First-principles data

With r²SCAN, we obtain for ordered In0.5Al0.5S [#15] (remark: doubtful) a hole mass (harmonic mean over directions) of 0.312 m_e. Calculations on Al2Si2O7 [#12] with TASK (remark: doubtful) yield a hole mass (harmonic mean over directions) of 2.056 m_e. With rVV10, we obtain for MgZnAsI [#166] a hole mass (harmonic mean over directions) of 0.207 m_e, a shear modulus (Hill average) of 15.21 GPa, a Young's modulus (Hill average) of 39.48 GPa, an elastic constant C11 of 76.95 GPa and an elastic constant C12 of 30.30 GPa. With r²SCAN, we obtain for Ge2Bi2STe4 [R3m] a hole mass (harmonic mean over directions) of 0.848 m_e. With LDA, we obtain for Pb6CdSTe6 [#160] a hole mass (harmonic mean over directions) of 0.184 m_e. Calculations on Li2O [Fm-3m] (+1.5% uniaxial strain along [111]) with GGA-PBEsol yield a hole mass (harmonic mean over directions) of 1.374 m_e, an energy relative to the unstrained cell of 0.622 meV/atom and a uniaxial stress, positive in tension of 2.078 GPa. Calculations on LaLu3S4F4 [#44] with r²SCAN-L yield a hole mass (harmonic mean over directions) of 0.584 m_e and an energy of mixing from LaSF and LuSF in the P63/mmc structure of 19.72 meV/atom. Calculations on KAgTe [#187] with MN15-L yield a hole mass (harmonic mean over directions) of 0.248 m_e. Calculations on CuAg2C3N3Se2S [Cm] with r²SCAN+D4 yield a hole mass (harmonic mean over directions) of 0.670 m_e. With BEEF-vdW, we obtain for Ca2ZnTe2S [Immm] a hole mass (harmonic mean over directions) of 0.496 m_e. Calculations on LiHfPtGa [F-43m] with r²SCAN yield a hole mass (harmonic mean over directions) of 0.565 m_e. Calculations on InGaAl2Sb4 [I-4] with GGA-PBEsol yield a hole mass (harmonic mean over directions) of 0.100 m_e, a shear modulus (Hill average) of 27.16 GPa, a Young's modulus (Hill average) of 69.05 GPa, an elastic constant C11 of 75.20 GPa and an elastic constant C12 of 37.68 GPa.